With the study of doping limits (r2SCAN+rVV10, against HSE06's band edges), we obtain for AgIn2AsTe2 in I-4m2 an E_C − E_F at the n-type doping limit of -0.11 eV and a Fermi-level limit for hole doping, measured upward from the top of the valence band of 0.03 eV. With the study of doping limits (r2SCAN+rVV10, against HSE06's band edges), we obtain for AgCuZnSnSe4 in I-4 an E_C − E_F at the n-type doping limit of 0.14 eV, a Fermi-level limit for hole doping, measured upward from the top of the valence band of 0.13 eV and a lower of the n-type and p-type doping limits of 0.13 eV.